Calculated properties

We ran r²SCAN+rVV10 on Zr(NMe2)4 adsorbed on Ge(100)-(2×1), with one Cl on each dimer atom (molecular adsorption, coverage 0.78 nm⁻²) (remark: the gap nearly closes, so it's sensitive to the cell and method; at best metastable, as a reacted form is lower in r2SCAN+rVV10) and found that its shortest non-bonded adsorbate Zr to surface Cl distance is 4.02 Å and its largest Zr-N bond length change upon adsorption is 0.021 Å.